Computed values

According to DFT-PBEsol, neutral interstitial B (B_i) in rhombohedral Ti2Ni3Cu3 (space group R32) (32 atoms per supercell) has a near-Fermi-level density of states (DOS, window half-width ≈ 0.4 eV) of 0.457 states/eV per atom.
At the BEEF-vdW level, tetragonal Pd2AuCu9 (space group P4/mmm) shows a near-Fermi-level density of states (DOS, window half-width ≈ 0.4 eV) of 0.283 states/eV per atom.